[LDA] tetragonal antiperovskite Li2HOCl, two-dimensional structure, 2L: cleavage energy = 1.35 J m⁻²
[r2SCAN] In1 La1 Pd1 Pt1 (R3m), Ag replacing In, 1-in-8 replacement: lattice parameter a = 4.637 Å, length of lattice vector c = 14.31 Å, average distance from the dopant site to its 6 nearest neighbors = 2.766 Å, relative change in volume per atom = -0.597 %
[BEEF-vdW] Mg3CdO4 (Pmn21), Cu substituting for Cd, 1 in 4 (remark: doubtful: it includes the strain energy of another functional's geometry): substitution energy E_sub = 1.87 eV
[LDA] Pt1 Te1 (R-3m): average DOS within approximately ±0.4 eV of the Fermi level = 0.444 states/eV per atom
[PBEsol] Pt5 Sc2 Zn1 (Pbam): Debye temperature derived from elastic moduli = 333.6 K
[r²SCAN+rVV10] ordered Cd0.5Hg0.5S0.75Se0.25 (Pm), I replacing Se, 1-in-4 replacement (remark: doubtful): substitution energy E_sub = 0.27 eV
[r2SCAN] Ta2CoSi2 (C2/m), (100) surface, 16.8 Å film: WF = 4.33 eV
[MS-B86bl] SrAuSi (P-6m2), Cd substituting for Au, 1 in 8 (remark: doubtful: it includes the strain energy of another functional's geometry): substitution energy E_sub = 1.06 eV
[r²SCAN+D3(BJ)] Mo3 S6 Se2 Ta1 (P-6m2), neutral missing Se atom, 48-atom simulation cell: mean radial displacement of the defect's first coordination shell (positive outward) = -0.102 Å, maximum displacement of a host atom from its unrelaxed position = 0.148 Å
[HSE06] Ca2Ni3As4 (P4mm), Pb substituting for As (5-fold site), 1 in 16 (remark: doubtful: it includes the strain energy of another functional's geometry): substitution energy E_sub = 1.14 eV
[PBEsol] Al2 C1 (P6_3/mmc), Hg replacing Al, 1-in-36 replacement: substitution energy E_sub = 2.09 eV
[HLE16] ordered ZnS0.125Se0.875 (P3m1): calculated widest gap in the density of states around E_F = 2.683 eV, calculated ε(lowest unoccupied) − ε(highest occupied) = 2.683 eV